Calculated properties

Formula & Symmetry & Functional & Remark & Result \\
\hline
BaMgB2O5 & C2 & AK13 & - & mean clamped-ion dielectric constant 2.509; directionally averaged long-wavelength refractive index 1.584 \\
CsNa2F3 & Immm & r2SCAN+D3(BJ)-ATM & - & mean clamped-ion dielectric constant 2.072; directionally averaged long-wavelength refractive index 1.440 \\
NaLiTiTeO6 & R3 & r2SCAN & - & mean clamped-ion dielectric constant 3.663; directionally averaged long-wavelength refractive index 1.914; n$_e$ − n$_o$ -0.360 \\
Hf$_2$CdCaO$_6$ & Imm2, No. 44 & r2SCAN+D3(BJ)-ATM & - & mean clamped-ion dielectric constant 4.377; directionally averaged long-wavelength refractive index 2.092 \\
GaAgCaTe$_3$ & Cm, No. 8 & HLE16 & doubtful & mean clamped-ion dielectric constant 5.834; directionally averaged long-wavelength refractive index 2.415 \\
CuPN$_2$ & I$\bar{4}$2d, No. 122 & PBEsol+U & - & mean clamped-ion dielectric constant 5.961; directionally averaged long-wavelength refractive index 2.442; n$_e$ − n$_o$ -0.019 \\
Sr2AgO2Br & R-3m & SG4 & - & mean clamped-ion dielectric constant 3.929; directionally averaged long-wavelength refractive index 1.982; n$_e$ − n$_o$ -0.028 \\
3R-CuYO$_2$ & - & r2SCAN+D3(BJ)-ATM & - & mean clamped-ion dielectric constant 4.647; directionally averaged long-wavelength refractive index 2.156; n$_e$ − n$_o$ -0.159 \\